First-principles data

Crystal & Symmetry & Theory & Remark & Effective mass of electrons [m_e] \\
\hline
K2CsOBr & P4/mmm & GAM & doubtful: the gap is so narrow that the bands may be inverted & 0.31 \\
LaYSe3 & Pnma & DFT-PBEsol & doubtful: two programs disagree under PBEsol & 1.06 \\
Zn4SSeTe2 & Amm2 & OFR2 & - & 0.13 \\
HfPt4S10 & C2/m & r2SCAN+rVV10 & - & 0.53 \\
KLiZnSe2 & I-4m2 & DFT-r2SCAN & - & 0.22 \\
CdGaAlSSe3 & P1 & AM05 & - & 0.19 \\
Sr2GaPO6 & Fm-3m & DFT-r2SCAN & - & 0.26 \\
Bi2GeSb2Te7 & P-3m1 & DFT (LDA) & - & 0.15 \\
MgCdZnS3 & R3m & DFT (LDA) & - & 0.17 \\
GeSnO3 & R-3c & DFT-r2SCAN & doubtful & 1.29 \\
CsNaCdSe2 & I-4m2 & DFT-PBEsol & - & 0.18 \\
Cd5S3SeTe & Imm2 & DFT-HSE06 & - & 0.14 \\
Sr2AuAs & R-3m & DFT-PBEsol & doubtful: the gap is so narrow that the bands may be inverted & 0.19 \\
Rb2AuH5 & I4mm & DFT-PBEsol & - & 1.10 \\
La2Br4ICl & Amm2 & DFT-HSE06 & doubtful: it relaxed to a cell whose proportions differ from the given one's by over 8% & 1.31 \\
InCu2PSe4 & I-42m & r2SCAN+D4+SOC & doubtful: the gap is so narrow that the bands may be inverted & 0.35 \\
AuGaTeSe & I2_12_12_1 & mBJ & doubtful: the gap is so narrow that the bands may be inverted & 0.04 \\
Ba3Sr3SSe3Te2 & Cm & DFT-PBEsol & doubtful & 0.38 \\
BeCdZn2O4 & R3m & MGGAC & - & 0.27 \\
SrCaS2 & R-3m & PBEsol+D3(BJ) & - & 0.38 \\
Cd6MgTe7 & R3m & vdW-DF-cx & - & 0.07 \\
LiCu2SbS4 & I-42m & DFT-r2SCAN & - & 0.15 \\
Tl2BiOF5 & I4mm & DFT-r2SCAN & doubtful: two programs disagree under PBEsol & 2.91 \\
InAlTe2 & Cm & r2SCAN+rVV10 & - & 0.31 \\
AgBSSe & I2_12_12_1 & DFT-r2SCAN & doubtful: two programs disagree under PBEsol & 0.35 \\
In2PSb & Cm & r2SCAN+D3(BJ) & doubtful: the gap is so narrow that the bands may be inverted & 0.03 \\
InAl5As6 & C222 & DFT-r2SCAN & doubtful & 0.33 \\
B4NP2As & Cm & DFT-HSE06 & - & 0.36 \\
MgZnSe2 & Pmn2_1 & SCAN+rVV10 & - & 0.15 \\
In4AlSb4As & Imm2 & DFT-r2SCAN & doubtful: the gap is so narrow that the bands may be inverted & 0.02 \\
La2H2ClI3 & P3m1 & r2SCAN+D3(BJ) & - & 1.29 \\
Mg5ZnSe2Te4 & P3m1 & SCAN+rVV10 & - & 0.17 \\